DFT results

We ran GGA-PBEsol on Sc2Tc3Ru intermetallic (R-3m) and found that its ω_log is 16.1 meV, its London magnetic penetration depth of the defect-free crystal is 54 nm, its ξ_clean is 32 nm, its relative spread of the superconducting gap Δ_k across the Fermi surface is 57 % and its electron–phonon coupling constant times mean square phonon energy is 293 meV².

When OsO2Cl (Cmcm) is calculated with r2SCAN, for the best-conducting or the mean polarisation (remark: above a zero of ε1 at 3.27 eV that is too damped to count), the E_pl of the lowest plasmon mode (best-conducting or average polarization) is 5.26 eV.